Simulation summary

With hybrid DFT (HSE06), we obtain for Cs₂H₂FBr₃ (No. 42) (using the Cs₂H₂FCl₃ cell parameters) a mean distance to the nearest neighbour of 2.001 Å and a mean distance from the Br site to its first shell of neighbours of 1.799 Å.